Calculated properties

freestanding (112)-oriented tetragonal ZrO2 (P42/nmc) thin film with a thickness of 8 cation layers, indexed on a 3.6 × 3.6 × 5.2 Å cell, with 1 H2O taken up on each face per 37 Å² cell by LDA on r2SCAN+rVV10 geometries (remark: not checked against measurements; it may have no barrier to the lower form; only metastable) → energy with respect to the bulk monoclinic (P21/c) phase and isolated H2O at 0 K 276.2 meV per cation
unsupported 6-cation-layer HfO2 (100) slab cleaved from the monoclinic P21/c phase, with 1 H2O taken up on each face per 27 Å² cell by r2SCAN on r2SCAN+rVV10 geometries (remark: not checked against measurements) → energy with respect to the bulk monoclinic (P21/c) phase and isolated H2O at 0 K 230.4 meV per cation